Computed values

With rev-vdW-DF2, we obtain for Rh(hfac)(CO)2 adsorbed on Rh(211) precovered with 5.6 CH3 per nm² (1.78 nm² cell, hfac: hexafluoroacetylacetonate) a max. C-F bond length (adsorbate) of 1.36 angstrom.